θ-Al$_{2}$O$_{3}$, Mg-on-Al substitution complexed with a N-on-O substitution, in its lowest form at each charge; hybrid DFT (HSE06) (remark: the pair may not be bound; the supercell may bias an open shell's anisotropy; not checked against measurements); lowest principal elastic dipole moment at charge -1 and E$_{F}$ = E$_{v}$ (positive sign: defect expands the lattice) 6.5 eV; intermediate principal component of the defect elastic dipole in charge state -1, Fermi energy at the valence-band maximum, positive for a defect that expands the host 9.7 eV; P$_{1}$ in the -1 charge state for E$_{F}$ = E$_{v}$ (elastic dipole principal values ordered P$_{1}$ ≥ P$_{2}$ ≥ P$_{3}$, positive for dilatation of the crystal) 13.3 eV
Si(111), with one F on each top Si atom, etch step (*Si)2SiF2 + Br2(g) → (*Si)SiBrF2 + *SiBr (Br2 breaking the Si-Si back bond; once the site has reacted with 1 F2), 1.15 nm² cell; rev-vdW-DF2//r²SCAN+rVV10 (remark: r2SCAN+rVV10 missed its lab check on barriers; a lower path may exist; an adsorbed atom starts beneath the surface; other bonds change too); backward activation energy E$_{a}$,b 1.40 eV